First-principles data

With HISS, we obtain for a vacant O site near the boundary between HfO2/SiO2 and a Si0.75Ge0.25(001) layer constrained to the in-plane Si lattice constant (0.7 Å into the amorphous SiO2 from interface 1, the upper (001) face of Si0.75Ge0.25 against SiO2, total charge 0, reaction: Si-Si + H2O → Si-OH + H-Si) (remark: one path at one site in one model; not checked against measurements) an energy of the initial state with respect to the neutral site plus free H2O of -0.02 eV, an energy of the transition state with respect to the neutral site plus free H2O of 0.80 eV and an energy of the final state with respect to the neutral site plus free H2O of -1.61 eV.
With RPBE//rev-vdW-DF2, we obtain for the TaF5 adsorbate on the Si termination of TaSi2(10-12) with an existing N(CH3)2 adlayer (3.9 N(CH3)2 nm⁻²) (slab cell with a surface area of 1.53 nm²) (remark: the same calculation in rev-vdW-DF2 missed its lab check on clean surfaces) an Ead (negative = bound) of 0.17 eV.
Calculations on a Cr_Ge center in Ge (at the measured lattice, charge 0, spin 1, about Td symmetry, nucleus: Ge with 4 Ge at 2.45 Å, 6.21 Å from the atom with the most spin, mean of 12 alike) with DD-PBE0 on HSE06 geometries (remark: may be spin-contaminated; the isotropic part lacks core polarization) yield a ⁷³Ge Fermi contact hyperfine interaction of 1.17 MHz and a b(⁷³Ge) (hyperfine tensor with A∥ = a + 2b) of 0.40 MHz.
Calculations on a Ga atom (bonded to 4 O; 3.99 Å from the defect) at an O vacancy holding one H (charge +1; as H on metal; the missing O was bonded to 1 In, 2 Ga and 1 Zn; nearest metals Ga at 2.0 Å, Zn at 2.1 Å, In at 2.3 Å, Ga at 2.4 Å and Ga at 3.4 Å) in amorphous InGaZnO_x (In/Ga/Zn molar ratio 2/3/1) with r2SCAN meta-GGA (remark: such values missed their lab check; a learned potential made the glass; includes a lasting rearrangement of the glass) yield a C_Q(⁷¹Ga) of 13.7 MHz and a quadrupolar asymmetry parameter ηQ of 0.30.
Calculations on an O atom (bonded to 2 In and 2 Ga; 2.70 Å from the defect) at an O vacancy (charge 0; the missing O was bonded to 3 Ga; nearest metals Ga at 1.5 Å, Ga at 2.0 Å, Ga at 2.1 Å, In at 3.5 Å and Ga at 3.7 Å) in amorphous In-Ga-O with In:Ga = 1:5 with LAK on r²SCAN geometries (remark: such values missed their lab check; a learned potential made the glass) yield a ¹⁷O quadrupolar coupling constant C_Q of -4.18 MHz.
Calculations on OH⁻-mediated Si–Si scission of SiF3-Si(SiH3)(GeH3)2 (a cluster representing SiGe) in aqueous medium (microsolvated by 3 extra waters, 1 mol/L etchant, associative route) with LC-ωPBE-D3(BJ)/SMD//B3LYP-D4 (remark: this method missed its lab check; in ωB97M-V/SMD it lies below a neighboring minimum, so is no barrier from that side) yield a Gibbs free energy change at 25 °C from the isolated reactants to the third transition state (transfer of hydrogen) of -11.7 kJ mol⁻¹.
Calculations on the reaction N-MoF5* + N2H4 → N-MoF4(NHNH2)* + HF (co-reactant's ligand exchange; following N-H* + MoF6 → N-MoF5* + HF; the grafted Mo is bonded to one N of the surface; one surface proton has also moved) on β-Si3N4(0001) with 6.0 NH2 and 6.0 NH per nm² (1.50 nm² cell) with RPBE//r²SCAN+rVV10 (remark: r2SCAN+rVV10 missed its lab check on barriers; a higher saddle may lie on the way; the saddle covers only a later part of the step; the saddle covers only part of the step) yield a reverse activation energy from the adsorbed products of 0.52 eV.
Calculations on the recoil ejection of Mo from the surface of S-modified Mo(110) (3.6 S nm⁻² added to the bare surface) (θ = 0° kick along the outward normal to Mo, anchored by 10 Mo-Mo and 1 Mo-S bonds, 1.68 Å below the highest atom, 0.84 nm² cell, 0 K) with r²SCAN molecular dynamics (remark: this method missed its lab check on differences between elements' cohesive energies; it probably has to squeeze past another atom; from the kinematics of one elastic head-on hit from behind, so not a sputtering threshold) yield a minimum He ion energy needed to transfer the threshold recoil energy of 50.0 eV, a minimum Ne ion energy needed to transfer the threshold recoil energy of 13.4 eV, a minimum Ar ion energy needed to transfer the threshold recoil energy of 9.26 eV, a minimum Kr ion energy needed to transfer the threshold recoil energy of 7.72 eV, a minimum Xe ion energy needed to transfer the threshold recoil energy of 7.88 eV and a threshold electron energy for knock-on ejection of 267 keV.